{"compound": "Ca2PtSe", "space_group": "R-3m", "method": "DFT-PBEsol", "remark": "doubtful", "ε(0)": 17.7}
{"compound": "MgGa2SiN4", "space_group": "I-42m", "system": "at 6 GPa", "method": "DFT-r2SCAN", "ε(0)": 8.7}
{"compound": "MgBe3Se4", "space_group": "P-43m", "method": "SOGGA", "ε(0)": 8.2}
{"compound": "Ba2CdB2O6", "space_group": "C2/m", "system": "under uniaxial strain of +3% in the [010] direction, other dimensions fixed", "method": "DFT-r2SCAN", "ε(0)": 13.6}
{"compound": "YAlF6", "space_group": "Fm-3m", "system": "-3% (001) biaxial strain", "method": "DFT-r2SCAN", "ε(0)": 5.3}
{"compound": "Ba2AuO2Cl", "space_group": "R-3m", "system": "+2% biaxial strain in (11-20), no Poisson relaxation", "method": "DFT-r2SCAN", "ε(0)": 9.3}
{"compound": "Na3H2At", "space_group": "I4/mmm", "method": "DFT-PBEsol", "ε(0)": 10.0}
{"compound": "ordered Al1.5Ga0.5PBi", "space_group": "C2", "method": "DFT-PBEsol", "remark": "doubtful", "ε(0)": 16.8}
{"compound": "Sc2SbAsO6", "space_group": "R3m", "method": "r²SCAN+D3(BJ)", "ε(0)": 10.5}
{"compound": "CaB2HfO6", "space_group": "R-3c", "system": "-2.4% (0001) biaxial strain", "method": "DFT-PBEsol", "ε(0)": 11.3}
{"compound": "CaIn2SnO6", "space_group": "R3", "system": "+1.5% biaxial strain in (10-10), no Poisson relaxation", "method": "DFT-PBEsol", "ε(0)": 13.1}
{"compound": "BeCd4S5", "space_group": "I-4", "system": "pressurized to 2 GPa", "method": "r²SCAN+D3(BJ)", "ε(0)": 8.6}
{"compound": "ordered Ra2SrSe2.5S0.5", "space_group": "C2/m", "method": "DFT-r2SCAN", "ε(0)": 14.9}
{"compound": "ZnCd2C3N6", "space_group": "C2/m", "system": "-1% (010) biaxial strain", "method": "r²SCAN+D3(BJ)-ATM", "ε(0)": 12.0}
{"compound": "KAlS2", "space_group": "I-4m2", "method": "DFT-PBEsol", "ε(0)": 8.6}
{"compound": "YTlSSe", "space_group": "P-6m2", "system": "under uniaxial strain of -3.6% in the [0001] direction, other dimensions fixed", "method": "DFT-r2SCAN", "ε(0)": 18.6}
{"compound": "AlGaSe3", "space_group": "Cc", "method": "DFT-r2SCAN", "ε(0)": 7.4}
{"compound": "2H-silver aluminum oxide", "system": "uniaxially strained by +2% along [0001]", "method": "PBEsol+D3(BJ)", "ε(0)": 11.0}
{"compound": "NaBiSSe", "space_group": "R3m", "method": "DFT-PBEsol", "ε(0)": 38.3}
{"compound": "antifluorite dilithium polonide", "method": "DFT-PBEsol", "ε(0)": 9.3}
{"compound": "Ca4SSe3", "space_group": "Cmmm", "system": "-2.4% biaxial strain in the (001) plane", "method": "DFT-PBEsol", "ε(0)": 11.6}
{"compound": "SrZnGeS4", "space_group": "I-4", "method": "DFT-r2SCAN", "ε(0)": 9.2}
{"compound": "ordered YTa0.5Nb0.5O4", "space_group": "C2", "method": "DFT-PBEsol", "ε(0)": 19.8}
{"compound": "MgNaAgSnS4", "space_group": "I-4", "system": "under uniaxial strain of +2.4% in the [001] direction, other dimensions fixed", "method": "DFT-r2SCAN", "ε(0)": 7.4}